Mo2STe3 (P3m1), neutral Mo vacancy (next to 3 S and 3 Te), 24-atom cell; DFT-LDA; maximum local spin moment 0.000 μB
HfTi2VO8 (Pm); r²SCAN; maximum local spin moment 0.970 μB
Mn2In2O7 (Fd-3m, No. 227); GGA-PBE; maximum local spin moment 2.718 μB
RbGdSe2 (R-3m), (11-20) surface, 4.2 Å film; GGA-PBEsol; maximum local spin moment 6.802 μB
VSi3C4 (P3m1, No. 156); HSE; maximum local spin moment 0.807 μB
Hg3Te2Br2 (I213, No. 199), substitutional Sb on the Te site, 1 in 8; GGA-PBE; maximum local spin moment 0.381 μB
hexagonal Rb3Sb (P63/mmc), Sn substituting for Sb, 1 in 6; HSE; maximum local spin moment 0.253 μB
MnTa4S8 (P63/mmc, No. 194); GGA-PBE; maximum local spin moment 3.768 μB [measured: Mn0.25TaS2 (alloy): ordered moment = 4.2 μB (for Mn, 4.2 K)]
MgNiO2 (R-3m), (11-20) surface, 8.9 Å film; GGA-PBEsol; maximum local spin moment 1.511 μB
NaFeO2 (sodium ferrite) (R-3m, No. 166), (11-20)-oriented surface, 4.3 Å film; WC; maximum local spin moment 3.111 μB
NbMnLiO4 (P4322, No. 95); PBE+U; maximum local spin moment 4.631 μB
Cr2Br5Cl, 2D form; PW91; maximum local spin moment 3.121 μB
Cs2MnNiI6 (P-3m1); GGA-PBE; maximum local spin moment 4.302 μB
EuB6 (Pm-3m), (110) surface, 8.8 Å film; GGA-PBEsol; maximum local spin moment 6.641 μB
hübnerite (manganese tungsten oxide), (001)-oriented surface, 10.0 Å film; GGA-PBE; maximum local spin moment 4.875 μB
Bi2MnSe2Te2 (R3m, No. 160), 2D form, 1 layer; DFT-LDA; maximum local spin moment 4.603 μB
Cd2SeTe (P3m1), neutral Cd vacancy (site 2 of 6), 36-atom cell; PBE+D3(BJ); maximum local spin moment 0.000 μB
Ga5AlSb6 (P3m1), neutral Ga vacancy (site 1 of 5), 36-atom cell; GGA-PBEsol; maximum local spin moment 0.092 μB
CsNbWO6 (Imma), neutral O vacancy (next to 2 Nb), 36-atom cell; GGA-PBEsol; maximum local spin moment 0.162 μB
AlMn2VO6 (R3, No. 146); r²SCAN (remark: not the ground state); maximum local spin moment 3.839 μB
Co2BeO3 (Imm2, No. 44); GGA-PBE; maximum local spin moment 2.207 μB
MnZrO3 (R3c); LDA+U (remark: not the ground state); maximum local spin moment 4.473 μB
cobalt blue (CoAl2O4); GGA-PBEsol; maximum local spin moment 2.503 μB [measured: ordered moment = 1.9 μB (spinel, for Co, collinear, along [001])]
K2RhF6 (potassium hexafluororhodate(IV)), (10-10)-cut slab, about 10 Å thick, with Rb for the outermost K; r²SCAN; maximum local spin moment 0.584 μB
KMnS2 (C2/c), (001) surface, 9.7 Å film; DFT-LDA; maximum local spin moment 2.791 μB
GeCrTe3 (R-3, No. 148), 2D form, 1 layer; DFT-LDA; maximum local spin moment 3.047 μB
beta-Mn2V2O7 (C2/m), (010) surface, 4.3 Å film; DFT-LDA; maximum local spin moment 3.557 μB
AlGa2N3 (P3m1, No. 156), neutral Ga vacancy (site 1 of 4), 48-atom cell; PBEsol+D3(BJ); maximum local spin moment 0.596 μB
hexagonal perovskite rubidium nickel trichloride; mBJ; maximum local spin moment 1.725 μB [measured: ordered moment = 1.6 μB (for Ni, extrapolated to 0 K)]
YNbO4 (yttrium orthoniobate) (P2/c, No. 13), neutral H interstitial, 24-atom cell; GGA-PBE (remark: doubtful); maximum local spin moment 0.282 μB
Heusler Ni2MnSn (Fm-3m), (110) surface, 8.6 Å film; GGA-PBE (remark: doubtful: differences from other cells or methods may come from unequal k-meshes, smearings or other settings); maximum local spin moment 3.774 μB
ZnMg3O4 (Pm-3m, No. 221), neutral Zn vacancy, 32-atom cell; PBE+D3(BJ)+U; maximum local spin moment 0.149 μB